crystal	symmetry	system	theory	result
intermetallic TaFeRuGa	#216	57Fe Mössbauer spectrum	r²SCAN	isomer shift (IS) at the Fe site relative to α-Fe 0.31 mm/s; Fe quadrupole splitting 0.00 mm/s
BaNi2P2 (barium nickel phosphide)	#70	-	r²SCAN	ρλ figure of merit along the worst transport axis 23.4 ×10⁻¹⁶ Ω m²
Ni6GeAs	#123	-	r²SCAN	closest Ni–As contact distance 2.50 angstrom; closest Ni–Ge contact distance 2.50 angstrom; nearest-neighbour spacing d(Ni–Ni) 2.50 angstrom
Fr3Ni2F7 (francium nickel fluoride)	#139	-	HSE06	magnitude of the largest Ni magnetic moment within atomic spheres 1.75 μB